{"compound": "ZrGeMoO6", "space_group": "P42nm", "method": "r2SCAN+U", "nearest-neighbour bond length d(Ge–O) [Å]": 1.90, "nearest-neighbour bond length d(Mo–O) [Å]": 2.02, "nearest-neighbour bond length d(Zr–O) [Å]": 2.07}
{"compound": "orthorhombic cesium cyanate", "space_group": "Ima2", "method": "r2SCAN", "nearest-neighbour bond length d(C–N) [Å]": 1.19, "nearest-neighbour bond length d(C–O) [Å]": 1.22, "nearest-neighbour bond length d(Cs–O) [Å]": 3.24}
{"compound": "SrCo2Ga9", "space_group": "P6/mmm", "method": "r2SCAN", "nearest-neighbour bond length d(Co–Ga) [Å]": 2.26, "nearest-neighbour bond length d(Sr–Ga) [Å]": 3.44}
{"compound": "Mg4ZrPt15", "space_group": "P4/mmm", "method": "r2SCAN", "nearest-neighbour bond length d(Mg–Pt) [Å]": 2.76, "shortest Pt–Pt distance [Å]": 2.77, "nearest-neighbour bond length d(Zr–Pt) [Å]": 2.79}
{"compound": "rhombohedral CsMn4S8 (cesium manganese sulfide)", "space_group": "R-3m", "method": "r2SCAN+rVV10", "nearest-neighbour bond length d(Mn–S) [Å]": 2.34, "nearest-neighbour bond length d(Cs–S) [Å]": 3.51}
{"compound": "Nb2Pd2Pt", "space_group": "Immm", "method": "r2SCAN", "nearest-neighbour bond length d(Nb–Pd) [Å]": 2.76, "shortest Pt–Pt distance [Å]": 2.78}
{"compound": "monoclinic NaAg2CuF6 (sodium silver copper fluoride)", "space_group": "P21/c", "method": "r2SCAN+U", "nearest-neighbour bond length d(Cu–F) [Å]": 1.90, "nearest-neighbour bond length d(Na–F) [Å]": 2.24, "nearest-neighbour bond length d(Ag–F) [Å]": 2.35}
{"compound": "Li2TlInTe4", "space_group": "I-4", "method": "r2SCAN+rVV10", "nearest-neighbour bond length d(Li–Te) [Å]": 2.74, "nearest-neighbour bond length d(In–Te) [Å]": 2.80, "nearest-neighbour bond length d(Tl–Te) [Å]": 2.86}
{"compound": "orthorhombic SrCaNi2In4 intermetallic", "space_group": "Amm2", "method": "r2SCAN", "nearest-neighbour bond length d(Ni–In) [Å]": 2.65, "nearest-neighbour bond length d(Ca–Ni) [Å]": 2.96, "nearest-neighbour bond length d(Sr–Ni) [Å]": 2.98}
{"compound": "monoclinic manganese(II) telluride", "space_group": "P21/m", "method": "r2SCAN+rVV10", "nearest-neighbour bond length d(Mn–Te) [Å]": 2.67}
{"compound": "La5InTe4", "space_group": "I4/m", "method": "r2SCAN+rVV10", "nearest-neighbour bond length d(La–In) [Å]": 3.20, "nearest-neighbour bond length d(La–Te) [Å]": 3.24}
{"compound": "monoclinic Ba2Ca3Pt2 intermetallic", "space_group": "C2/m", "method": "r2SCAN", "nearest-neighbour bond length d(Ca–Pt) [Å]": 2.92, "nearest-neighbour bond length d(Ba–Pt) [Å]": 3.16}
{"compound": "Rb2BaZn2O4", "space_group": "C2/m", "method": "r2SCAN", "nearest-neighbour bond length d(Zn–O) [Å]": 1.88, "nearest-neighbour bond length d(Ba–O) [Å]": 2.66, "nearest-neighbour bond length d(Rb–O) [Å]": 2.82}
{"compound": "KBiMn2Cl8", "space_group": "P-1", "method": "r2SCAN+U+rVV10", "nearest-neighbour bond length d(Mn–Cl) [Å]": 2.44, "nearest-neighbour bond length d(Bi–Cl) [Å]": 2.70, "nearest-neighbour bond length d(K–Cl) [Å]": 2.97}
{"compound": "monoclinic LiSrFeF6 (lithium strontium iron fluoride)", "space_group": "P21/c", "method": "r2SCAN+U", "nearest-neighbour bond length d(Fe–F) [Å]": 1.90, "nearest-neighbour bond length d(Li–F) [Å]": 1.91, "nearest-neighbour bond length d(Sr–F) [Å]": 2.42}
{"compound": "VPd2Pt6", "space_group": "C2/m", "method": "r2SCAN", "nearest-neighbour bond length d(Pd–Pt) [Å]": 2.68, "nearest-neighbour bond length d(V–Pt) [Å]": 2.69, "shortest Pt–Pt distance [Å]": 2.71}
{"compound": "trigonal CoFeSbO6", "space_group": "P-31c", "method": "r2SCAN+U", "nearest-neighbour bond length d(Co–O) [Å]": 1.87, "nearest-neighbour bond length d(Sb–O) [Å]": 1.98, "nearest-neighbour bond length d(Fe–O) [Å]": 2.05}
{"compound": "Zr4Rh7Ge6", "space_group": "Im-3m", "method": "r2SCAN", "nearest-neighbour bond length d(Rh–Ge) [Å]": 2.53, "nearest-neighbour bond length d(Zr–Rh) [Å]": 2.88}
{"compound": "orthorhombic Ag2PuS3 (silver plutonium sulfide)", "space_group": "Immm", "method": "r2SCAN", "nearest-neighbour bond length d(Ag–S) [Å]": 2.70, "nearest-neighbour bond length d(Pu–S) [Å]": 2.70}
{"compound": "hexagonal Zr6InSb2 (zirconium indium antimonide)", "space_group": "P-62m", "method": "r2SCAN", "nearest-neighbour bond length d(Zr–In) [Å]": 2.81, "nearest-neighbour bond length d(Zr–Sb) [Å]": 2.92}
{"compound": "CaZnOSe", "space_group": "Pnma", "method": "r2SCAN", "nearest-neighbour bond length d(Zn–O) [Å]": 1.92, "nearest-neighbour bond length d(Ca–O) [Å]": 2.28, "nearest-neighbour bond length d(Zn–Se) [Å]": 2.49}
{"compound": "Ta4BP", "space_group": "P4/mcc", "method": "r2SCAN", "nearest-neighbour bond length d(Ta–B) [Å]": 2.44, "shortest P–P distance [Å]": 2.53}
{"compound": "rhombohedral YNi4CuSn2 intermetallic", "space_group": "R-3m", "method": "r2SCAN", "nearest-neighbour bond length d(Ni–Cu) [Å]": 2.37, "nearest-neighbour bond length d(Ni–Sn) [Å]": 2.49, "nearest-neighbour bond length d(Y–Ni) [Å]": 2.97}
{"compound": "tetragonal CoAg3Zn4 intermetallic", "space_group": "P4/mmm", "method": "r2SCAN", "nearest-neighbour bond length d(Co–Zn) [Å]": 2.50, "nearest-neighbour bond length d(Ag–Zn) [Å]": 2.74}
{"compound": "CsK2MnBr5", "space_group": "I4/mcm", "method": "r2SCAN+U+rVV10", "nearest-neighbour bond length d(Mn–Br) [Å]": 2.49, "nearest-neighbour bond length d(K–Br) [Å]": 3.24, "nearest-neighbour bond length d(Cs–Br) [Å]": 3.76}
{"compound": "monoclinic AgMoO2(PO4)", "space_group": "P21/c", "method": "r2SCAN", "nearest-neighbour bond length d(P–O) [Å]": 1.52, "nearest-neighbour bond length d(Mo–O) [Å]": 1.70, "nearest-neighbour bond length d(Ag–O) [Å]": 2.25}
{"compound": "orthorhombic Ca3Mn2O7 (calcium manganese oxide)", "space_group": "Cmcm", "method": "r2SCAN+U", "nearest-neighbour bond length d(Mn–O) [Å]": 1.87, "nearest-neighbour bond length d(Ca–O) [Å]": 2.28}
{"compound": "orthorhombic ScMg2Rh2 intermetallic", "space_group": "Cmmm", "method": "r2SCAN", "nearest-neighbour bond length d(Mg–Rh) [Å]": 2.69, "nearest-neighbour bond length d(Sc–Rh) [Å]": 2.74}
{"compound": "rhombohedral LaNiPd2Ga4 intermetallic", "space_group": "R-3m", "method": "r2SCAN", "nearest-neighbour bond length d(Ni–Ga) [Å]": 2.51, "nearest-neighbour bond length d(Pd–Ga) [Å]": 2.55, "nearest-neighbour bond length d(La–Ga) [Å]": 3.14}
{"compound": "Cs2Ni3RhF12", "space_group": "R-3m", "method": "r2SCAN+U", "nearest-neighbour bond length d(Ni–F) [Å]": 1.94, "nearest-neighbour bond length d(Rh–F) [Å]": 1.95, "nearest-neighbour bond length d(Cs–F) [Å]": 3.09}
{"compound": "monoclinic Ba8IrPt2In intermetallic", "space_group": "P2/m", "method": "r2SCAN", "nearest-neighbour bond length d(Ba–Ir) [Å]": 3.03, "nearest-neighbour bond length d(Ba–Pt) [Å]": 3.16, "nearest-neighbour bond length d(Ba–In) [Å]": 3.45}
{"compound": "tetragonal RuPd4Pt5 intermetallic", "space_group": "P4/mmm", "method": "r2SCAN", "nearest-neighbour bond length d(Ru–Pt) [Å]": 2.69, "shortest Pd–Pd distance [Å]": 2.75, "shortest Pt–Pt distance [Å]": 2.75}